{"formula": "AlN(0001), with NH2 on three in four of the top Al atoms and NH3 on the rest, after replacing 3.0 NH2 per nm² by Cl", "case": "1.00 nm² cell", "xc": "r2SCAN+rVV10", "remark": "from a provisional projection; the polar slab has an unscreened field", "mean Cl-Al ICOHP (added Cl bonded to 1 Al) [eV]": -6.21, "mean Cl-Al bond order ICOBI (added Cl bonded to 1 Al)": 0.69}